Calculated properties

Within rev-vdW-DF2, MgCd₃Sb₈Si₂Br₁₆ [P3m1, no. 156] is found to have an E_f of -0.6 eV atom⁻¹.

Within r²SCAN, Ba₃LaZr₄Sb₄ [P4/nmm, no. 129] is found to have an E_f of -0.9 eV atom⁻¹.

Within r²SCAN, TlCu₆Pd₂₅S₁₄ [Cm, no. 8] is found to have an E_f of -0.3 eV atom⁻¹.

Ta₂N [P-3m1, no. 164] (nonmagnetic calculation) was studied in r²SCAN, where its E_f equals -0.9 eV atom⁻¹. Experimentally, Ta2N (phase not stated) has a formation enthalpy of -65 kcal/mol (298 K).

Within r²SCAN, LiZn₂AlTe₄ [I-42m, no. 121] is found to have an E_f of -0.7 eV atom⁻¹.

Ca₄TiSn₃O₁₂ [R3c, no. 161] was studied in r²SCAN, where its E_f equals -2.7 eV atom⁻¹.

Ca₂MnPtSi₂O₁₀ [P2/c, no. 13] was studied in r²SCAN, where its E_f equals -2.5 eV atom⁻¹.

C15b MgCu₄Sn was studied in r²SCAN, where its E_f equals -0.1 eV atom⁻¹.

Within r2SCAN+rVV10, HfNb₃Se₂ [P4mm, no. 99] is found to have an E_f of -0.8 eV atom⁻¹.

Within HSE, V₅O₆ [C2/c, no. 15] is found to have an E_f of -2.6 eV atom⁻¹.

Within HSE, Zr2NbO2N3 [Cmcm] is found to have an E_f of -2.1 eV atom⁻¹.

Within r²SCAN, ReAlSi [I4mm, no. 107] is found to have an E_f of -0.5 eV atom⁻¹.

Within r2SCAN+rVV10, HfHgB [P-3m1, no. 164] is found to have an E_f of -0.6 eV atom⁻¹.

CuMgSi3N5 [Cc] was studied in r2SCAN+rVV10, where its E_f equals -1.1 eV atom⁻¹.

Within HSE, AgGa₇Ti₈O₂₈ [P1, no. 1] is found to have an E_f of -2.4 eV atom⁻¹.

Within r²SCAN, Nd₂SmPa₃O₁₂ [Fddd, no. 70] is found to have an E_f of -3.9 eV atom⁻¹.

Within r²SCAN, RuIrGa3 [I4mm] is found to have an E_f of -0.4 eV atom⁻¹.

ScFe₄Zn [P6₃mc, no. 186] was studied in r²SCAN, where its E_f equals 0.0 eV atom⁻¹.

KBiO(SO₄) [I-4, no. 82] was studied in r²SCAN, where its E_f equals -1.6 eV atom⁻¹.

RuZn2H6 [R-3] was studied in r²SCAN, where its E_f equals 0.0 eV atom⁻¹.

Within r²SCAN, Cu₂CdSi₃Se₈ [C2, no. 5] is found to have an E_f of -0.4 eV atom⁻¹.

Within HSE, Ti2VO5 [Cmcm] is found to have an E_f of -3.0 eV atom⁻¹.

Rb(HNO3)3(NO3) [R3] was studied in r2SCAN+rVV10, where its E_f equals -0.6 eV atom⁻¹.

Within r²SCAN, In₁₇RuMo₂SbO₃₆ [P1, no. 1] is found to have an E_f of -1.8 eV atom⁻¹.

Y₃ScO₆ [Ia-3, no. 206] was studied in HSE, where its E_f equals -3.7 eV atom⁻¹.

Zr₂CO [Fd-3m, no. 227] was studied in r²SCAN, where its E_f equals -2.0 eV atom⁻¹.

Mg₃AsN [P6₃/mmc, no. 194] was studied in r²SCAN, where its E_f equals -0.8 eV atom⁻¹.

Within HSE, ZrSn₂O₄ [P2₁/c, no. 14] is found to have an E_f of -2.2 eV atom⁻¹.

Sr₃La₅Al₈O₂₄ [Pm-3m, no. 221] was studied in r²SCAN, where its E_f equals -3.3 eV atom⁻¹.

LiCuSiS₃ [Cc, no. 9] was studied in r2SCAN+rVV10, where its E_f equals -0.9 eV atom⁻¹.

Within r2SCAN+rVV10, K₄Hg₂PoSe [I4₁/amd, no. 141] is found to have an E_f of -0.9 eV atom⁻¹.

Sr₁₆Ag₂Zr₃Ti₁₁O₄₈ [P1, no. 1] was studied in r2SCANh, where its E_f equals -3.2 eV atom⁻¹.